Computed values

At the rVV10 level, C₃H₃BrO₂ (Cmc2₁, No. 36) (at 1 GPa) shows a theoretical band gap of 2.7 eV.
At the WC level, Pd₃W (P4/mmm, No. 123) shows a density of states within about 0.2 eV of the Fermi level of 0.791 states/eV per atom and a mean Fermi velocity of 4.616 10⁵ m/s.
According to r2SCAN, P₄Pd₄Zr₃ (I4̄2m, No. 121) has a volume of 17 Å³ per atom.
At the r2SCAN level, Al₂Cu₄InS₄ScSe₄ (C2, No. 5) (-1% biaxial strain in the (100) plane) shows a hole mass (harmonic mean over directions) of 0.634 m_e, an energy relative to the unstrained cell of 1.598 meV/atom and a mean in-plane stress, positive in tension of -1.130 GPa.
According to HSE06, Ni₅Sn₂ (P4/mmm, No. 123) has a bulk modulus of 155 GPa.
At the MACE-MPA-0 (machine-learned potential) level, As₄Rh₃V (Pm, No. 6) shows a shear modulus (Hill average) of 61.77 GPa, a Young's modulus (Hill average) of 162.7 GPa, a Poisson's ratio (Hill average) of 0.317, a longitudinal speed of sound in a polycrystal of 5.185 km/s, a transverse speed of sound in a polycrystal of 2.682 km/s and an elastic Debye temperature of 355.2 K.
At the r2SCAN level, Ag₄O₄S₄SbY₃ (I4mm, No. 107) (on the lattice of Ag4Bi3SbO4S4) shows an electron effective mass of 0.55 electron masses.
According to r²SCAN+D3(BJ), C6H9N3Te2 (P21) has a volume of 13 Å³ per atom.